Calculated properties

formula & case & method & remark & most stable charge state over the full E$_{F}$ range of the a-In$_{2}$O$_{3}$ bandgap [e] \\
\hline
interstitial hydrogen near the interface between amorphous HfO$_{2}$ and the underlying amorphous In$_{2}$O$_{3}$ & depth of 3.2 Å in amorphous In$_{2}$O$_{3}$ from interface 1, 1 O neighbor(s) in charge state +1, 1 In neighbor(s) in charge state -1 & r²SCAN & one site in one model; shallow levels aren't counted & 1 \\